- N [Immm]: r2SCAN+D3(BJ) (remark: doubtful) hole effective mass (harmonic mean over directions) 5.628 m_0
- Cd5HgS3Te3 [Cm, monoclinic]: r²SCAN hole effective mass (harmonic mean over directions) 0.230 m_0
- C26H10F4S4 [P2_1/c, monoclinic], under an applied pressure of 1.5 GPa: LDA (remark: doubtful: the k-points may have missed a band edge, or a crossing of bands) hole effective mass (harmonic mean over directions) 4.265 m_0
- C6H14O5 [C2, monoclinic], under an applied pressure of 1.5 GPa: mBEEF hole effective mass (harmonic mean over directions) 2.235 m_0
- half-Heusler TiPtGe [F-43m, cubic]: WC hole effective mass (harmonic mean over directions) 0.648 m_0
- SnPbMg2Se2Te2 [P3m1, trigonal], -3% (0001) biaxial strain, out-of-plane dimension fixed: TASK hole effective mass (harmonic mean over directions) 0.591 m_0, 50th-percentile optical transition energy 5.013 eV
- NICl6 [P-42_1m, tetragonal]: rev-vdW-DF2 (remark: doubtful) hole effective mass (harmonic mean over directions) 3.250 m_0
- zirconium oxide [P4_2/nmc, tetragonal], under +0.75% shear between [001] and [110]: MS1 (remark: doubtful) hole effective mass (harmonic mean over directions) 1.516 m_0
- Na2H4InO4Cl [P4/nmm]: GAM (remark: doubtful) hole effective mass (harmonic mean over directions) 5.722 m_0
- SnZrTi2O8 [P422, tetragonal]: mTASK (remark: doubtful) hole effective mass (harmonic mean over directions) 2.141 m_0
- Cs2Ag2ZrSe4 [P1, triclinic]: GGA-PBEsol (remark: doubtful) hole effective mass (harmonic mean over directions) 0.949 m_0
- K2Li3Br5 [C2/m, monoclinic]: r²SCAN hole effective mass (harmonic mean over directions) 1.251 m_0
- orthorhombic AgCNS, +2% (001) biaxial strain: GGA-PBEsol hole effective mass (harmonic mean over directions) 0.800 m_0, strain energy E_s 0.896 meV/atom, ⟨σ_∥⟩ (tension positive) 0.450 GPa
- Pb2ScNbO6 [C2/m]: mBJ hole effective mass (harmonic mean over directions) 0.790 m_0
- aluminium arsenate [C222_1, orthorhombic], -3% (001) biaxial strain: GLLB-SC hole effective mass (harmonic mean over directions) 3.106 m_0
- KCO2H [Cmcm, orthorhombic]: r²SCAN hole effective mass (harmonic mean over directions) 2.618 m_0, 50th-percentile optical transition energy 13.05 eV
- carbon disulphide [Cmce, orthorhombic], under an applied pressure of 1 GPa: LDA hole effective mass (harmonic mean over directions) 0.798 m_0
- Pb2AlNbO6 [Fm-3m], -1.2% uniaxial strain along [110]: optB88-vdW hole effective mass (harmonic mean over directions) 0.429 m_0
- C16H11N3 [P-1, triclinic], under an applied pressure of 2 GPa: r2SCAN+D3(BJ) hole effective mass (harmonic mean over directions) 1.760 m_0
- Ge2TiSiO8 [Pmmm, orthorhombic]: r²SCAN hole effective mass (harmonic mean over directions) 1.540 m_0, VRH shear modulus G 149.9 GPa, Hill-averaged Young's modulus 376.9 GPa, Poisson's ratio (Voigt–Reuss–Hill average) 0.257, speed of sound (longitudinal, polycrystalline) 9.373 km s⁻¹
- PbMgS2 [I-42d]: WC hole effective mass (harmonic mean over directions) 0.793 m_0
- C18H4Cl4P4S4 [P-1]: rVV10 (remark: doubtful: the cells may differ in a second way, such as a distortion that only some of them made, so their differences needn't come from the stated change) hole effective mass (harmonic mean over directions) 2.129 m_0
- HfZrGe2O8 [Pm, monoclinic]: MS2 hole effective mass (harmonic mean over directions) 2.289 m_0
- LiLa2NbO6 [R3, rhombohedral]: GGA-PBEsol hole effective mass (harmonic mean over directions) 1.435 m_0